Computed values

r2SCAN+rVV10 run on 5-atom Ta cluster on the β-Si3N4(10-10) surface terminated by 4.5 NH2 and 4.5 NH per nm², most stable 3D or vertical isomer finished: shortest Ta-Ta distance within the cluster = 2.50 Å, shortest distance to a surface H atom = 2.09 Å, net Bader charge on the cluster = 0.41 e, net Hirshfeld spin moment on the cluster = 0.9 μB, adhesion energy against the free cluster frozen in this shape (positive if bound) = 4.31 eV
r2SCAN+rVV10 run on tantalum cluster (n = 5) on a monolayer MoSe2 support, most stable 3D or vertical isomer finished: shortest Ta-Ta distance within the cluster = 2.54 Å, shortest distance to a surface Se atom = 2.51 Å, net Bader charge on the cluster = 2.05 e, net Hirshfeld spin moment on the cluster = 1.4 μB, adhesion energy against the free cluster frozen in this shape (positive if bound) = 4.75 eV